Simulation summary

## Sc3SbTe2 [C2/m], Immm order
GGA-PBEsol results
atomic volume: 25 Å3/atom

## tetragonal Sn3Cd3Se5Te [P4mm]
HSE results
remark: doubtful: it includes the strain energy of another functional's geometry
ΔE_f: -0.5 eV per atom

## orthorhombic Ti3NbMn4 [Pmmm]
PET-OMat-S (machine-learned potential) results
atomic volume: 14 Å3/atom

## rhombohedral Zr2IrCo [R-3m]
GGA-PBEsol results
elastic tensor component C33: 257.3 GPa
elastic tensor component C44: 43.69 GPa
maximum zone-centre phonon frequency ω_max of the modelled cell: 214.4 1/cm
maximum local spin moment: 1.124 Bohr magnetons
ν_VRH: 0.379
aggregate compressional wave velocity V_P: 4.768 km/s